Calculated properties

Q: What does TASK give for L12 PdCu3 (space group Pm-3m, #221) (remark: not checked against measurements)?
A: The Fermi surface area summed over both spins is 37.8 Å⁻², the mean Fermi velocity is 9.28 ×10⁵ m/s and the density of states at the Fermi level is 0.357 states/(eV atom).

Q: What does one-shot HSE06 on r2SCAN+rVV10 orbitals and geometries give for an isolated slab with 8 metal-atom layers built from bulk ferroelectric Pca21 HfO2 in the (101) orientation (polar axis c, with 2 H2O taken up on each face and 1 × (H⁺ taken off on the positive face and H⁺ added on the negative face) per 36 Å² cell) (remark: not checked against measurements; sensitive to the arrangement of H)?
A: The change in ionisation energy from the bare film (from the bulk band edge, mean of both faces) is -0.56 eV.

Task: estimate the LC-ωPBE-D3(BJ)/SMD//B3LYP-D4 with no outer waters result for the aqueous conversion of [Sn(C6H4O2)(H2O)2] (distorted seesaw, singlet, ligand bound by 2 phenolic O) to [Sn(C6H4O2)(H2O)] (trigonal pyramidal, singlet, ligand bound by 2 phenolic O) (balanced by liquid water; ligand, in any protonation state: catecholate) (remark: not checked against measurements).
Answer: standard Gibbs energy change at 25 °C -7.4 kJ/mol

Task: estimate the HSE06 on r2SCAN geometries result for an O atom (bonded to 3 Ga at 1.85 to 2.13 Å) in amorphous Ga2O3 (defect-free, quenched sample 3) (remark: such values missed their lab check; a learned potential made the glass; the sign means little, as η is near 1).
Answer: quadrupole coupling C_Q of ¹⁷O 3.45 MHz

Q: What does ωB97M-V//PBE0-D3(BJ) give for the gas-phase reaction BiH2Et → BiH3 + C2H4 (remark: not checked against measurements)?
A: The reaction enthalpy at 298 K is 98.2 kJ/mol, the Gibbs energy of reaction at 298 K and 1 bar is 58 kJ/mol, the Gibbs energy of reaction at 500 K and 1 bar is 30 kJ/mol and the Gibbs energy of reaction at 700 K and 1 bar is 3 kJ/mol.

Q: What does PBEsol on r2SCAN geometries give for O_As at the (110) APB in AlAs (space group F-43m, #216) (after sliding sideways from the ideal structure, charge +1) (remark: not checked against measurements; the reference site may not be converged; the charge may not stay on the guest)?
A: The segregation energy (on the site nearest the fault plane, negative if bound) is -0.653 eV.

Task: estimate the HSE06 hybrid DFT result for fluorine interstitial (F_i) in a-In-Ga-Zn-O with In:Ga:Zn = 2:3:1 (mean over sites, Fermi level at the conduction band minimum, against ½F2) (remark: a learned potential made the glass; not checked against measurements).
Answer: formation energy (charge -1) -3.16 eV

Task: estimate the r2SCAN on HSE06 geometries result for a P dopant on an O site (PO) in InGaZnO4 (space group P2/m, #10) (Ga and Zn ordered in rows, charge 0, spin 1/2, on the O site with 2 Ga and 2 Zn at a mean 2.03 Å, about Cs symmetry, nucleus: P with 2 Ga at 2.21 Å and 2 Zn at 2.22 to 2.42 Å, part of the defect and with the most spin) (remark: this charge is never the stable one).
Answer: net spin on the atom (in its Voronoi cell) 0.551 electrons

Q: What does HSE06 on r2SCAN geometries give for an O atom (bonded to 1 In, 1 Ga and 1 Zn; 3.25 Å from the defect) at interstitial H (charge +1; as a hydroxyl; nearest metals Ga at 2.5 Å, Zn at 2.7 Å, In at 2.8 Å, Ga at 3.4 Å and Ga at 3.4 Å) in amorphous indium gallium zinc oxide with an atomic ratio of In:Ga:Zn = 1:3:2 (remark: such values missed their lab check; a learned potential made the glass)?
A: The quadrupole coupling C_Q of ¹⁷O is 5.53 MHz.

Task: estimate the ωB97M-V/SMD//B3LYP-D4 result for the formation of GeF3(OH) and SnH4 from H2O and GeF3(SnH3) in aqueous solution (undissociated molecules at 1 mol/L in pure water, no explicit solvent) (remark: checked against only a few measurements).
Answer: Gibbs energy of reaction at 25 °C 50.0 kJ/mol and electronic energy of reaction 69.4 kJ/mol

Task: estimate the r2SCAN+rVV10 result for single Mo atom on free-standing ML h-BN with an B-rich 5-7 tilt grain boundary (B-B bonds, misorientation 21.8°) (at the transition state for passing through).
Answer: deformation energy of the sheet 7.14 eV

Q: What does transition-state theory on CCSD(T)//PBE0-D3(BJ) give for the gas-phase reaction Ge(NHMe)4 → GeH(NHMe)3 + HN=CH2 (remark: not checked against measurements)?
A: The log10 of the high-pressure rate constant in s⁻¹ (200 °C) is -22.0, the log10 of the high-pressure rate constant in s⁻¹ (300 °C) is -15.9 and the log10 of the high-pressure rate constant in s⁻¹ (400 °C) is -11.6.

Task: estimate the RPBE//rev-vdW-DF2 result for the CH2CHCH* + O* → CH2CHC* + OH* step on the (111) surface of Rh.
Answer: activation barrier from the separately adsorbed reactants 1.32 eV

Q: What does r2SCAN+rVV10//rev-vdW-DF2 give for Br atom transfer from adsorbed AlBrCl to the Al-terminated Al3Ti(110) surface, leaving AlCl* (remark: the same calculation in rev-vdW-DF2 missed its lab check)?
A: The activation barrier from the adsorbed reactant is 0.32 eV.

Q: What does scalar-relativistic Hartree-Fock give for the Ca–Br pair (neutral atoms, isolated) (lowest electronic state found, relative to the separate atoms) (remark: not checked against measurements)?
A: The interaction energy (1.2 Å apart) is 63.12 eV, the interaction energy (1.3 Å apart) is 44.42 eV, the interaction energy (1.4 Å apart) is 31.62 eV, the interaction energy (1.5 Å apart) is 22.10 eV, the interaction energy (1.6 Å apart) is 14.89 eV and the interaction energy (1.8 Å apart) is 5.547 eV.

Task: estimate the RPBE+D4 result for interfacial Sn in a coherent heterostructure of Cu(111) and two h-BN layers (one solute atom per 0.66 nm², matched at 1:1 surface cells, rotated by 0°, BN strained by 0.7% and 0.7%) (remark: the same calculation in r2SCAN missed its lab check; an idealized interface, with no sites tried inside the BN; includes a transfer of charge that parted faces wouldn't have).
Answer: Rice-Wang change in the work of separation per solute atom (negative if embrittling) (solute on the BN fracture surface) 3.29 eV